DFT results

At the ωB97M-V//r2SCAN+rVV10 level, the reaction O-GaEt2* + O3 → O-GaEt(OOOEt)* (oxidant's insertion; following O-H* + GaEt3 → O-GaEt2* + C2H6; the grafted Ga is bonded to one O and one OH of the surface) on α-cristobalite SiO2(101) with 4.9 single silanols per nm² (1.63 nm² cell) (remark: not checked against measurements; a barrierless path may exist; a higher saddle may lie on the way; one determinant describes ozone poorly; the saddle covers only a later part of the step) shows an activation barrier (from the start of the path) of 0.05 eV and a transition-state energy (relative to the separated reactants) of -0.81 eV.